DFT results

According to HLE17, Ga6RuFe (Pmn2_1) has an electron effective mass of 1.12 m0.

At the PBEsol level, IrRbSe2 (R-3m) shows an electron effective mass of 0.28 m0.

According to EV93, Cs2Ag2HfSeS3 (P1) has an electron effective mass of 0.42 m0.

At the rVV10 level, GeSn2S5Se (P3m1) shows an electron effective mass of 0.41 m0.